First-principles data

Calculations on Hf2Ta2V3C7 in R3m with r2SCAN-L (remark: doubtful: it includes the strain energy of another functional's geometry) yield a formation energy of -0.71 eV per atom.